First-principles data

r²SCAN predicts that Bi4AuIn3 in I-42m has a V/N of 37 Å³ per atom.

PBEsol gives ordered Ba0.25Ca0.75ZnGe in C2/m a ΔE_f of -0.5 eV per atom.

LDA predicts that RuNb2HfN4 in P3m1 has a density of states within about 0.2 eV of the Fermi energy of 0.386 states/eV per atom.

SevenNet-0 (machine-learned potential) gives CsCu2BiCl6 in R-3 (remark: without LO-TO splitting) a highest-frequency Γ mode without LO–TO splitting of 256 cm^-1.

r²SCAN gives Ba2Cd2Au4ZnHg in C222 (remark: without LO-TO splitting) a highest-frequency Γ mode without LO–TO splitting of 140 cm^-1.

RPA@r2SCAN predicts that AlIr2Si in Fm-3m has a ΔE_f of -0.5 eV per atom.

r²SCAN gives Na3TaS4 (sodium tetrathiotantalate) in I-42m a static k value of 6.

r²SCAN gives Ba2Bi2S5 in C2/m a ΔE_f of -1.3 eV per atom.

r²SCAN gives Ag2B in Pnnm (lattice fixed to that of Pt2B) an average nearest-neighbor distance of 2.152 Å and a mean Ag-site bond distance (CN = 3) of 2.167 Å.

r²SCAN predicts that InSr3O in Pm-3m (biaxially strained by +2% in the (001) plane) has a density of states within about 0.2 eV of the Fermi energy of 0.777 states/eV per atom, a ħω_p (directional average) of 3.044 eV, an intraband plasma frequency ω_p (E ∥ ab) of 2.850 eV, an unscreened plasma frequency along c of 3.399 eV, a ρ × λ (directional average) of 22.91 10⁻¹⁶ Ω m² and a resistivity–mean free path product in the basal plane of 28.10 10⁻¹⁶ Ω m².

AM05 predicts that Ir2TaZr5 in P-4m2 (lattice fixed to that of Ti5TaIr2) has a density of states within about 0.2 eV of the Fermi energy of 0.856 states/eV per atom.

EAM (force field) predicts that AuTiZr in I4mm (remark: doubtful: it relaxed to a cell whose proportions differ from the given one's by over 8%) has a shear modulus (VRH average) of 25.33 GPa, a VRH Young's modulus of 70.78 GPa, an elastic stiffness constant C11 of 162.6 GPa, an elastic stiffness constant C12 of 79.46 GPa, an elastic stiffness constant C13 of 107.8 GPa and an elastic stiffness constant C33 of 121.2 GPa.

r²SCAN predicts that ZnPbCd2STe3 in Amm2 (lattice fixed to that of Cd2HgZnSTe3) has an average nearest-neighbor distance of 2.656 Å and a mean Pb-site bond distance (CN = 4) of 2.970 Å.

AM05 gives HfTiZrN3 in Imm2 (remark: doubtful: it includes the strain energy of another functional's geometry) a ΔE_f of -2.0 eV per atom.

PBEsol gives ZnHfN2 in I-42d (remark: doubtful) a direction-averaged hole mass m_h (harmonic mean) of 1.374 m0.

HLE17 predicts that HgCs2Rb2P2 in R-3m has a direction-averaged hole mass m_h (harmonic mean) of 3.081 m0.